{"compound": "gaseous tfac⁺", "system": "singlet, rearranged, cation of: the neutral radical of the trifluoroacetylacetonato ligand", "method": "ωB97X-D3(BJ)", "lowest Hirshfeld partial charge on any O atom [e]": -0.14, "maximum Hirshfeld partial charge among the O atoms [e]": 0.04, "lowest Hirshfeld partial charge on any F atom [e]": -0.06, "maximum Hirshfeld partial charge among the F atoms [e]": -0.03}